Computed values

DD-PBE0 on HSE06 geometries run on bixbyite In2O3 (Ia-3), Al on In's site next to Mg on In's site, charge 0, spin 1/2, on the In site with 6 O at a mean 2.18 Å and the In site with 6 O at a mean 2.19 Å, about C1 symmetry, nucleus: In with 6 O at 2.13 to 2.35 Å, 2.35 Å from the atom with the most spin (remark: a lower, rearranged state exists) finished: NQCC of ¹¹⁵In = 196 MHz, Voronoi spin population of the atom = -0.005 electrons